RuAs (space group Pnma) by r2SCAN -> maximum local spin magnetic moment μ_spin within a sphere 0.32 Bohr magnetons, energy difference E_non-AM − EAM between the most stable non-altermagnetic and altermagnetic orders -9.7 meV per magnetic atom
Au5Zn (space group C2/m) by r2SCAN -> Fermi-level DOS projected onto Au 5d orbitals (per eV per Au atom) 0.085, Fermi-level DOS projected onto Zn 3d orbitals (per eV per Zn atom) 0.005
NaGeTeO₅ (space group C2/c, monoclinic) by r2SCAN -> DOS(EF) 0.071 per eV per atom
VNiPt₂ (space group I4/mmm, tetragonal) by r2SCAN -> unscreened free-carrier plasma energy ħω_p 4.03 eV, solar absorptance αs (opaque) 34 %, visible transmittance T_vis at a film thickness of 10 nm 9 %, average imaginary part of the interband relative permittivity (800–2500 nm) 55